Calculations on a nearest-neighbor H_{i}–C_{B} pair in h-BN (at the measured lattice, charge +1, spin 1/2, about C3v symmetry, nucleus: B with 3 N at 1.44 to 1.46 Å, 4.59 Å from the atom with the most spin, mean of 3 alike) with DD-PBE0 on HSE06 geometries (remark: this charge is never the stable one) yield an isotropic ¹¹B hyperfine coupling a of -1.50 MHz, an axial ¹¹B hyperfine coupling b (A∥ = a + 2b) of 0.36 MHz, a quadrupole coupling eQVzz/h of ¹¹B of 3.73 MHz and a net spin on the atom (in its Voronoi cell) of 0.000 electrons. Calculations on an In atom (neighbours O at 2.08, 2.09, 2.12, 2.20 and 2.33 Å; nearest metal Zn at 2.94 Å; 7.58 Å from the defect) at an O vacancy holding one H (charge 0; as H on metal; the missing O was bonded to 2 In and 2 Zn; nearest metals Zn at 1.7 Å, Zn at 1.8 Å, Ga at 2.7 Å, In at 2.7 Å and Ga at 3.3 Å) in InGaZnO4 quenched into the amorphous state at 270 K ps⁻¹ with HSE06 on r²SCAN geometries (remark: a learned potential made the glass; it may ionize in a larger cell; this form is never the stable one in HSE06) yield a net s spin on the atom (in its PAW sphere) of 0.002 electrons, a net p spin on the atom (in its PAW sphere) of 0.001 electrons and a net d spin on the atom (in its PAW sphere) of 0.000 electrons. Calculations on EtOH adsorbed on hydroxylated monoclinic ZrO2(001), with 7.5 bridging OH per nm² (coverage 0.93 per nm², intact) with r²SCAN+rVV10 yield a deformation energy of the surface of 0.31 eV, a deformation energy of the adsorbate of 0.04 eV, an interaction energy of the deformed adsorbate and surface of -1.50 eV and a nonlocal dispersion term of the adsorption energy of -0.28 eV. Calculations on an In vacancy near the interface of Al2O3 on In-terminated InP(001) (9.4 Å into the InP from interface 2, the lower cation-terminated (001) face of InP against Al2O3, at a site bonded to 4 P) with HSE06 (remark: one site in one model; the defect moves or rebonds away from this site) yield a net spin moment (charge state -1) of 0.00 μB and a shortest distance across the vacancy, P-P (charge state -1) of 2.26 Å. Calculations on the etch step Cl(g) → Cl (on its neighbour Si), with none of the surface's bonds parted (the first reaction of Cl• near the Si-Si back bond of (*O)(*Si)(*SiCl)SiCl; O inserted in one of its back bonds) on Si(100)-(2×1) surface with every surface dimer terminated by one Cl per atom (1.18 nm² cell) with rev-vdW-DF2//r²SCAN+rVV10 (remark: r2SCAN+rVV10 missed its lab check on barriers; a structure isn't fully relaxed; another bond may react more easily; its electronic state is in doubt; semilocal DFT tends to lower or remove radicals' barriers; the etchant has already bound at the start; the path was followed in a higher electronic state; the saddle covers only part of the step; the saddle may be that of another motion) yield a reverse barrier of 0.07 eV. With r²SCAN, we obtain for an O atom (bonded to 2 In and 2 Zn; 3.71 Å from the defect) at interstitial H (charge +1; as a hydroxyl; nearest metals In at 2.4 Å, Zn at 2.4 Å, In at 2.7 Å, Zn at 2.7 Å and In at 2.7 Å) in non-crystalline In-Zn oxide of metal composition In:Zn = 1:1 (remark: not checked against measurements; a learned potential made the glass; without the cell's charged background, about 0.2 eV higher per unit of positive charge; with the core hole its sign may differ) an initial-state O 1s binding-energy shift (relative to its element's mean in the defect-free film) of 0.60 eV and an initial-state O 1s binding-energy shift (relative to the same atom without the defect) of 0.18 eV. Calculations on the reaction NiCp2(g) → Ni(s) + 5 C2H2(g) with RPBE//rev-vdW-DF2 (remark: this method missed its lab check, putting depositions too far uphill) yield an electronic reaction energy of 8.73 eV, a reaction free energy with each gas at 1 bar (200 °C) of 5.10 eV, a reaction free energy with each gas at 1 bar (300 °C) of 4.43 eV and a reaction free energy with each gas at 1 bar (400 °C) of 3.76 eV. Calculations on vacancy-assisted diffusion of substitutional cadmium on calcium sites in fluorite CaF2 (path: the lowest for long-range travel, charge -2) with r²SCAN (remark: not checked against measurements) yield a migration barrier of 2.15 eV. Calculations on a nearest-neighbor H_{i}–Sn_{Hf} pair in monoclinic HfO2 [P21/c, #14] (net spin 0 μB at charge -1 and 1 μB at charge -2, in a metastable form at charge -2) with HISS (remark: one charge is never the lowest (negative U); the pair isn't bound at some charges; from an extrapolated curve; such barriers missed their lab check, and real ones can be far lower) yield a Marcus capture barrier (electron capture at charge -1) of 0.12 eV. With HSE06, we obtain for Al on Sc's site in cubic Sc2O3 [Ia-3] (on the Sc site with 6 O neighbours at a mean 2.12 Å, net spin 0 μB at charge 0 and 1 μB at charge -1) (remark: such values missed their lab check) a relaxation energy (charge 0, from the geometry of charge -1) of 1.28 eV, a Huang Rhys factor (charge 0, from the geometry of charge -1) of 25, an effective phonon energy (charge 0, along the 0/-1 configuration coordinate) of 45 meV, an effective phonon energy (charge -1, along the 0/-1 configuration coordinate) of 41 meV and an emission width at 0 K (hole capture at charge -1) of 0.63 eV. Calculations on the P21/c monoclinic phase of Hf0.25Zr0.75O2 with Gd dopants at 12.5% of cation sites and charge-neutralizing O vacancies at 3.12% of sites (stress-free, one quasi-random Zr21Hf7Gd4O62 cell) with PBEsol (remark: not checked against measurements; the polar phase is strongly distorted; a more distorted form of the stress-free polar phase is lower) yield an energy relative to the polar Pca21 phase of -47.1 meV per formula unit. Calculations on a nearest-neighbor Sc_{Si}–B_{C} pair in 4H-SiC (4H polytype, charge -1, spin 1/2, on the hexagonal site of C and the quasi-cubic site of Si, about Cs symmetry, nucleus: B with 3 Si at 1.90 to 1.91 Å and 1 Sc at 2.15 Å, part of the defect and with the most spin) with HSE06 (remark: in a test radical the isotropic part was over 25% off the all-electron value) yield a principal ¹¹B hyperfine value (smallest in size) of 5.93 MHz, a principal ¹¹B hyperfine value (middle in size) of 6.20 MHz, a principal ¹¹B hyperfine value (largest in size) of 116 MHz and a core-polarization part of the isotropic ¹¹B hyperfine coupling of -48.8 MHz. Calculations on chromium segregated at the Mo(110)∥Si-terminated 3C-SiC(111) coincidence interface (one solute atom per 0.84 nm², matched at 6:5 surface cells, rotated by 19.5°, SiC strained by 2.3% and 0.2%) with RPBE (remark: not checked against measurements; an idealized interface, with no sites tried inside the SiC) yield a segregation energy from a substitutional site in bulk Mo (negative if bound) (most stable site) of 0.02 eV. With PBEsol ΔSCF on r²SCAN+rVV10 geometries, we obtain for a C atom (bonded to 2 F, and to 2 Si and 2 Ti of the surface) of intact adsorbed CF2 on bare C54-phase TiSi2(001) (coverage 0.64 per nm²) (remark: not checked against measurements; the thin slab distorts; the surface is metastable, as it has a lower form; at best metastable, as a reacted form is lower) a core-level C 1s binding-energy shift (relative to C bonded to 2 F in gaseous CF2, after adding the adsorbate-free surface's work function) of -7.05 eV. Calculations on the band of the antisymmetric P-H stretch of PH2 bonded to Ge (one mode per cell) at the reacting site after the step PH3(g) → PH2* + H* (at the two atoms of one dimer (bare Ge and bare Ge)) on bare Ge(001)-2×1 (2.6 nm² cell) with PBEsol (remark: not checked against measurements; the product may have lower forms) yield an infrared intensity (per cell, field normal to the surface) of 1.3 km/mol. Calculations on Nb diffusion along the Cu(111)/β-Si3N4(0001) coincidence interface (matched at 9:1 surface cells, rotated by 0°, Si3N4 strained by -0.3% and -0.3%) with PBEsol (remark: the same calculation in r2SCAN missed its lab check; an idealized interface) yield an energy of the substitutional Nb above the most stable state of Nb there of 0.12 eV, an energy of the pair of substitutional Nb and a vacancy on Cu sites above the most stable state of Nb there of 0.00 eV and an energy of the Nb interstitial or interstitialcy above the most stable state of Nb there of 0.47 eV. With ωB97M-V/C-PCM//B3LYP-D4, we obtain for the oxidation by aqueous H2SO5 of the Si–Si bond in silicon modeled as a Si(SiH3)3–SiH3 cluster (3 further explicit waters, etchant at 1 mol/L, its parts already together, one-step oxidation) (remark: this method missed its lab check; another saddle is lower in this method) a Gibbs energy barrier at 25 °C (largest rise from the reactants or any minimum reached first) of 150.1 kJ/mol and a log10 of the Eyring rate per bond in s⁻¹ (25 °C, 1 mol/L of preassociated etchant) of -13.5. With rev-vdW-DF2, we obtain for BH3 adsorbed on Ir(111) precovered with 2.5 Me-amd per nm² (1.61 nm² cell, Me-amd: N,N'-dimethylacetamidinate) (remark: this method missed its lab check on clean surfaces) an adsorption energy (negative if bound) of -2.63 eV. With rev-vdW-DF2, we obtain for Al(CH3)2Cl(ads) → Al(CH3)Cl(ads) + CH3(ads) on the Al-terminated (110) surface of Al3Ti at a N(CH3)2 precoverage of 3.6 nm⁻² (1.4 nm² cell) (remark: this method missed its lab check on clean surfaces' barriers; the layer rearranges into a higher form than its reference, and a lower one may exist; no saddle, as the path falls straight to the products) an energy of the proposed path's top relative to the gas-phase reactant of -0.33 eV. With r²SCAN on r²SCAN+rVV10 geometries, we obtain for a surface O atom (bonded to H and Al, and to Si of the adsorbate; donating an H bond to Cl; 0.2 Å above the adsorbate-free surface's top heavy atom) beside reacted SiH2Cl2 (split into ClH2Si (on O) and Cl (on Al)) on hydroxylated α-Al2O3(1-102), with 4.1 terminal OH and 4.1 bridging OH per nm² (coverage 0.82 per nm²) (remark: other products may be lower) a Bader charge of O (ground state) of -1.55 e and a Bader charge of O (with the core hole, counting its charge) of -0.91 e. With r²SCAN, we obtain for Pt_{Ga} in 3C-GaP (net spin 1 μB at charge -2 and 0 μB at charge -3) (remark: such barriers missed their lab check, and real ones can be far lower) a classical capture barrier from the configuration-coordinate curves (electron capture at charge -2) of 0.01 eV and a Marcus capture barrier (electron capture at charge -2) of 0.01 eV. With r²SCAN, we obtain for interstitial F in WC [P-6m2] (most stable site, F next to 3 W and 6 C) (remark: rough, from a coarse k-mesh) a relaxation volume of 9.8 Å³. With r²SCAN, we obtain for t-phase HfO2 (P42/nmc) with 6.25% Ca (cation-site basis) and 3.12% compensating O vacancies (O-site basis) (clamped to the polar phase's (111) plane at -2% biaxial strain, in its own lowest orientation, one quasi-random Hf30Ca2O62 cell) (remark: the same calculation in r2SCAN+rVV10 missed its lab check; the tetragonal cell is distorted, and is tetragonal only on average) an energy relative to the polar Pca21 film of -36.4 meV per formula unit. Calculations on gaseous GaCl(NEt2) (name: chloro(diethylamido)gallium) with binary-encounter-Bethe (BEB) theory on G0W0 levels//ωB97X-D3(BJ) (remark: not checked against measurements) yield an electron energy at the peak of the ionization cross section of 72 eV. Calculations on BAs:Se (F-43m, [Se] = 2.3×10²¹ cm⁻³, 6.25% of the As sublattice) (periodic array of neutral dopants, at the undoped r2SCAN lattice) with r²SCAN (remark: the same calculation in HSE06 missed its lab check) yield a change from spin-orbit coupling in the optical effective mass (undoped host with as many electrons in rigid bands) of 0.0 %. Calculations on the first transition state of F⁻-induced aqueous scission of the Si-Si bond in Si(SiH3)F2-SiH3, a silicon cluster model (2 further explicit waters, etchant at 1 mol/L, associative path; at this point: Si-F forms) with ωB97M-V/SMD//B3LYP-D4 yield a Si-Si Wiberg bond order (bond to the leaving group) of 0.90, an intrinsic atomic orbital charge on the central Si of 1.20 e, an intrinsic atomic orbital charge on the leaving Si of 0.29 e and a Si-F Wiberg bond order (forming bond) of 0.14. Calculations on Mn_{La} in hexagonal La2O3 [P-3m1, #164] (charge 0, spin 2, about C1 symmetry, nucleus: La with 7 O at 2.35 to 2.73 Å, 3.38 Å from the atom with the most spin, mean of 2 alike) with HSE06 (remark: hardly checked against measurements for such a metal; the isotropic part lacks core polarization) yield a principal ¹³⁹La hyperfine value (smallest in size) of 3.31 MHz, a principal ¹³⁹La hyperfine value (middle in size) of 3.79 MHz and a principal ¹³⁹La hyperfine value (largest in size) of 5.12 MHz. With PBE0-D3(BJ)//ωB97X-D3(BJ), we obtain for the product complex of the gas-phase reaction Ti(N(CH3)2)4 + Si(NH2)4 → Ti(N(CH3)2)3(NH2) + Si(NH2)3(N(CH3)2) (singlet; second reactant: a molecular model of an amino group; surface modeled: silicon nitride) (remark: not checked against measurements) an enthalpy at 298 K relative to the separated reactants of -18.8 kJ/mol. Calculations on an ordered monolayer of the phosphonic acid C4H11O3P (R-PO(OH)2 → RPO3* + H2, R = butyl) on clean Au(111) with rev-vdW-DF2 (remark: not checked against measurements; without the herringbone reconstruction; a small difference, which magnifies errors) yield a reaction energy per added molecule (on going from 3.43 to 3.92 per nm², negative if favourable) of 1.4 eV and a reaction energy per added molecule (on going from 3.92 to 4.58 per nm², negative if favourable) of 1.4 eV. Calculations on the gas-phase ligand exchange SiHCl(CH3)2 + Al(CH3)3 → SiH(CH3)3 + Al(CH3)2Cl with CCSD(T)//ωB97X-D3(BJ) (remark: not checked against measurements) yield an activation enthalpy at 298 K (from separated reactants, singlet path) of 84.9 kJ/mol. Calculations on H at an interstitial site in amorphous In-Sn-Zn oxide (In:Sn:Zn = 4:1:1 at. ratio) with r²SCAN (remark: a learned potential made the glass; the activation energy is too high, to judge by measurements on In-Ga-Zn oxides) yield a standard deviation over samples of the long-range migration barrier from the deepest site (charge +1) of 0.11 eV. Calculations on a Zn atom (bonded to 4 O; 2.99 Å from the defect) at an O vacancy (charge +2; the missing O was bonded to 1 Ga and 2 Zn; nearest metals Zn at 2.0 Å, Zn at 2.7 Å, Ga at 2.7 Å, Zn at 2.8 Å and Zn at 3.0 Å) in non-crystalline Ga-Zn oxide of metal composition Ga:Zn = 1:5 with r²SCAN (remark: not checked against measurements; a learned potential made the glass; includes a lasting rearrangement of the glass; without the cell's charged background, about 0.2 eV higher per unit of positive charge; with the core hole its sign may differ) yield an initial-state Zn 1s binding-energy shift (relative to its element's mean in the defect-free film) of 0.23 eV and an initial-state Zn 1s binding-energy shift (relative to the same atom without the defect) of 0.16 eV.